crystal & space group & theory & calculated least direct gap [eV] & calculated band gap with spin-orbit coupling [eV] & calculated least direct gap with spin-orbit coupling [eV] \\
\hline
BiZnCa$_{2}$As & #11 & HSE06 & 0.73 & 0.54 & 0.56 \\